Compound, Symmetry, System, Method, Workfunction [eV]
Y3Pd2Zn, "P-3m1, No. 164", "(10-10)-oriented surface, film 4.3 angstroms in thickness", AM05, 2.14